Simulation summary

At the hybrid DFT (HSE06) level, an ultrathin sheet of TaMoS<sub>2</sub>Se<sub>2</sub> (uniaxial strain of +2% parallel to the shortest primitive vector) shows a calculated band gap of 0.00 eV.
According to rVV10, Na2H16SO12 (P-1) (+2.25% biaxial strain in the (001) plane) has an energy relative to the unstrained cell of 1.300 meV/atom and a mean in-plane stress, positive in tension of 1.048 GPa.
At the DFT (PBEsol) level, Ti<sub>2</sub>Fe (#139) shows a density of states within about 0.2 eV of the Fermi level of 1.176 states/eV per atom and a mean Fermi velocity of 2.497 10⁵ m/s.
According to hybrid DFT (HSE06), Cs<sub>2</sub>MnF<sub>2</sub>I<sub>4</sub> (#139) has a largest spin moment on one atom of 3.450 μB.
According to optB88-vdW, Ca<sub>2</sub>BO<sub>3</sub>F (#167) (remark: doubtful: it includes the strain energy of another functional's geometry) has a formation energy of -3.20 eV/atom.
At the DFT (r2SCAN) level, C<sub>14</sub>H<sub>10</sub>N<sub>4</sub>O<sub>4</sub> (#2) shows a calculated smallest direct gap of 2.875 eV.
At the DFT (r2SCAN) level, stannite-type Cu<sub>2</sub>CdGeTe<sub>4</sub> (-1% strain applied along the [001] axis) shows a calculated band gap of 0.15 eV.
According to r2SCAN+SOC, Au<sub>6</sub>In<sub>2</sub>Bi (#12) has a volume of 20.2 Å³/atom.
At the DFT (PBEsol) level, Mg<sub>3</sub>CuTi<sub>4</sub>N<sub>8</sub> (#1) (remark: doubtful: it relaxed to a cell whose proportions differ from the given one's by over 8%) shows a formation energy of -1.25 eV/atom.
According to DFT (r2SCAN), Ti<sub>8</sub>FeCo<sub>3</sub>In<sub>4</sub> (#1) has a longest distance from In to its first shell of neighbours of 3.155 Å.
According to PET-OMat-S (machine-learned potential), Ta4HfW5 (P4/mmm) has a bulk modulus of 217 GPa.
At the rMS-RPBEl level, rocksalt cadmium telluride (uniaxial ε_[001] = +1.6%, ε<sub>⊥</sub> = 0) shows a density of states within about 0.2 eV of the Fermi level of 0.466 states/eV per atom, a mean Fermi velocity of 5.420 10⁵ m/s, an energy relative to the unstrained cell of 1.299 meV/atom and a uniaxial stress, positive in tension of 1.181 GPa.